Ag2CdSiTeS3 in No. 8
functional: r2SCAN
largest thickness-shear coupling k²: 5.0 %
maximum effective transverse piezoelectric coefficient e31,f: 0.36 C/m²
max. energy harvesting FoM: 1.5 GPa

Hg2GeSiP4 in I-4
functional: r2SCAN
largest thickness-shear coupling k²: 0.7 %
maximum effective transverse piezoelectric coefficient e31,f: 0.31 C/m²
max. energy harvesting FoM: 0.6 GPa

VMo3Se8 in P-6m2
functional: PBEsol+U
largest thickness-shear coupling k²: 0.2 %
maximum effective transverse piezoelectric coefficient e31,f: 0.22 C/m²
max. energy harvesting FoM: 0.24 GPa

SrMnIrO6 in No. 149
functional: r²SCAN+U and HSE06
largest thickness-shear coupling k²: 0.2 %
maximum effective transverse piezoelectric coefficient e31,f: 0.27 C/m²
max. energy harvesting FoM: 0.46 GPa